Calculations on 5-atom Mg nanocluster on adsorbate-free beta-Mo2N(001) (most stable horizontal arrangement) with DFT (PBEsol) yield a shortest Mg-Mg distance within the cluster of 3.01 Å, a shortest distance to a surface N atom of 2.11 Å, a net Bader charge on the cluster of 4.98 e, a net Hirshfeld spin moment on the cluster of 0.0 μB and an adhesion energy against the free cluster frozen in this shape (positive if bound) of 9.70 eV. With r²SCAN+rVV10, we obtain for a 1T-PtSe2-monolayer-supported Mg4 cluster (most stable horizontal arrangement) (remark: the flat form isn't level) a shortest Mg-Mg distance within the cluster of 2.95 Å, a shortest distance to a surface Se atom of 2.58 Å, a net Bader charge on the cluster of 3.73 e, a net Hirshfeld spin moment on the cluster of 0.6 μB and an adhesion energy against the free cluster frozen in this shape (positive if bound) of 3.97 eV. Calculations on 3-atom magnesium cluster on the (111) surface of iridium (most stable horizontal arrangement) with r²SCAN+rVV10 yield a shortest Mg-Mg distance within the cluster of 3.06 Å, a shortest distance to a surface Ir atom of 2.58 Å, a net Bader charge on the cluster of 3.74 e, a net Hirshfeld spin moment on the cluster of 0.0 μB and an adhesion energy against the free cluster frozen in this shape (positive if bound) of 8.15 eV. With r²SCAN+rVV10, we obtain for 4-atom magnesium cluster on the (111) surface of aluminum (most stable horizontal arrangement) a shortest Mg-Mg distance within the cluster of 3.03 Å, a shortest distance to a surface Al atom of 2.79 Å, a net Hirshfeld spin moment on the cluster of 0.0 μB and an adhesion energy against the free cluster frozen in this shape (positive if bound) of 5.30 eV. Calculations on Mg_4 cluster on the clean AlN(10-10) surface (lowest-energy non-flat-lying structure) with r²SCAN+rVV10 yield a shortest Mg-Mg distance within the cluster of 2.84 Å, a shortest distance to a surface N atom of 2.06 Å, a net Hirshfeld spin moment on the cluster of 0.0 μB and an adhesion energy against the free cluster frozen in this shape (positive if bound) of 4.76 eV.